First-principles data

Calculations on the gas-phase dissociative electron attachment e⁻ + GaF3(NCMe) → GaF3⁻ + MeCN (NCMe: acetonitrile) with CCSD(T)//ωB97X-D3(BJ) (remark: not checked against measurements) yield a thermodynamic threshold energy at 0 K of -0.59 eV.
With PBE0-D3(BJ)//ωB97X-D3(BJ), we obtain for the gas-phase dissociative electron attachment e⁻ + TiPh(OMe)3 → TiPh(OMe)2 + OCH3⁻ (remark: not checked against measurements) a thermodynamic threshold energy at 0 K of 2.74 eV.
With ωB97M-V//ωB97X-D3(BJ), we obtain for the gas-phase dissociative ionization e⁻ + NiH(dmamp) → NiH + dmamp⁺ (rearranged) + 2 e⁻ (dmamp: 1-dimethylamino-2-methyl-2-propoxo) (remark: not checked against measurements) a thermodynamic threshold energy at 0 K of 8.25 eV.
With PBE0-D3(BJ)//ωB97X-D3(BJ), we obtain for the gas-phase ion-pair formation e⁻ + NbCl4(NHtBu) → NbCl4⁻ + NHtBu⁺ (rearranged) + e⁻ (remark: not checked against measurements) a thermodynamic threshold energy at 0 K of 5.00 eV.